DFT results

amorphous InGaZnO4 of low density (5.53 g/cm³), O atom (bonded to 2 Ga and 2 Zn; to 1 In, 2 Ga and 2 Zn without the defect; 3.87 Å from the defect) at an O vacancy (charge 0; the missing O was bonded to 3 In; nearest metals In at 1.8 Å, In at 2.3 Å, In at 2.3 Å, Ga at 3.6 Å and Zn at 3.6 Å) by r²SCAN (remark: such values missed their lab check; a learned potential made the glass) => electric quadrupole coupling constant C_Q of the O-17 nucleus 3.24 MHz, quadrupolar asymmetry 0.77
amorphous indium gallium zinc oxide with an atomic ratio of In:Ga:Zn = 2:1:1, Zn atom (neighbours O at 2.01, 2.09, 2.11, 2.16, 2.19 and 2.22 Å; nearest metal In at 2.99 Å), pristine, quenched model 2 by r2SCAN ΔSCF (remark: not checked against measurements; a learned potential made the glass) => EB(Zn 2p) − ⟨EB(Zn 2p, defect-free film)⟩ -0.28 eV
Ge(100)-(2×1) surface with one OH and one H per dimer (all OH on the same side of the dimer row), etch step (*Ge)2(*GeH)Ge(OH) + HCl(g) → (*Ge)2(*GeH)GeCl + H2O(g) (HCl replacing OH), at the Ge that starts bonded to O at 1.80, Ge at 2.44, Ge at 2.45 and Ge at 2.52 Å, whose 1.80 Å bond breaks, 1.28 nm² cell by r2SCAN+rVV10 (remark: this method missed its lab check on barriers; a higher saddle may lie on the way; the saddle covers only a later part of the step) => energy barrier measured from the path's initial state 0.10 eV, saddle-point energy relative to the separated-reactant asymptote -0.63 eV, overall activation energy (maximum energy rise from any state to any later state, desorption included) 0.63 eV
defect complex of an oxygen vacancy and an added nitrogen atom near the a-Al2O3/a-In3GaZn2O8 heterointerface, 5.2 Å deep in a-Al2O3, measured from interface 1 by HISS (remark: one site in one model; a nearby site is lower; a lower state of another sort isn't counted; a lower structure may be missing; not checked against measurements) => DFT reaction energy of passivation against N2 molecules, EF at mid-gap in amorphous In3GaZn2O8 (negative values exothermic) 3.10 eV, passivation energy relative to NH3 less 3/2 H2, EF at midgap of amorphous In3GaZn2O8 (negative if exothermic) 4.32 eV
SiO2(101) surface (α-cristobalite) bearing 4.9 OH/nm² as single silanols, reaction O-H* + MoOCl4 → O-MoCl4(OH)* (addition across a double bond), lateral cell area of 1.63 nm² by transition-state theory on RPBE//r2SCAN+rVV10 (remark: not checked against measurements; a higher saddle may lie on the way) => log10(rate/s⁻¹) per free site from the gas at 1 Torr, 100 °C -21.2, log10(rate/s⁻¹) per free site from the gas at 1 Torr, 200 °C -16.7, log10(rate/s⁻¹) per free site from the gas at 1 Torr, 300 °C -13.8, log10(rate/s⁻¹) per free site from the gas at 1 Torr, 400 °C -11.7
zircon-type HfSiO4, oxygen vacancy neighboring nitrogen on the oxygen site, charge 0, spin 1/2, about Cs symmetry, nucleus: Hf with 7 O at 2.04 to 2.23 Å, 3.71 Å from the atom with the most spin by HSE (remark: this charge is never the stable one) => spin-up minus spin-down electron count in the atom's Voronoi cell 0.113 electrons, site-projected net spin of s character (PAW sphere) 0.001 electrons, p contribution to the site's PAW-sphere spin magnetisation 0.004 electrons, d-orbital spin population in the atom's PAW sphere 0.040 electrons
Mg_In with added H near the a-HfO2/a-In2O3 interface, 3.0 Å deep in a-In2O3, measured from interface 1 by HSE (remark: one site in one model; the glass itself may hold the carrier; its depth differs with its charge; this method missed its lab check) => thermodynamic charge-state transition energy (+2/0) measured from the valence band top of amorphous In2O3 1.35 eV
monoclinic Ga2O3, cobalt on the gallium site, charge +1, spin 1/2, on the Ga site with 6 O at a mean 2.00 Å, about Cs symmetry, nucleus: O with 1 Co at 1.87 Å and 2 Ga at 1.87 to 1.99 Å, 1.87 Å from the atom with the most spin, mean of 2 alike by r2SCAN on HSE06 geometries (remark: the sign means little, as η is near 1) => nuclear quadrupole coupling constant of ¹⁷O 6.18 MHz
gas-phase dissociative electron attachment e⁻ + GeCl2(PMe3) → GeCl(PMe3)⁻ + Cl by r2SCAN-D4//ωB97X-D3(BJ) (remark: not checked against measurements) => thermodynamic threshold energy at 0 K 3.48 eV
HfN [Fm-3m], randomly placed Si atoms on Hf sites, 5.8 per 100 lattice sites, or 12% of the Hf sites by GGA-PBEsol => density of states at the Fermi level 0.30 states/(eV atom)
bare (101) surface of anatase TiO2, ordered monolayer of the thiol C4H10S (R-SH → RS* + H*, R = butyl, H* on a surface anion), packing density 3.45 molecules/nm², 2 per supercell by r2SCAN+rVV10 on rev-vdW-DF2 geometries (remark: not checked against measurements; protons moved, so the layer isn't quite the equation's product) => SAM formation energy per molecule vs the unfunctionalized surface and gas-phase precursor (negative if exothermic) -1.13 eV
the Σ51 (551)[1-10] symmetric tilt grain boundary in CsCl-type RuAl by PBEsol + Landauer transport (remark: the same calculation in r2SCAN missed its lab check on pure metals' clean boundaries) => resistance–area product (RA) 0.496 fΩ m², average reflection probability R 40.5 %, Landauer G/A 0.8158 ×10¹⁵ S/m²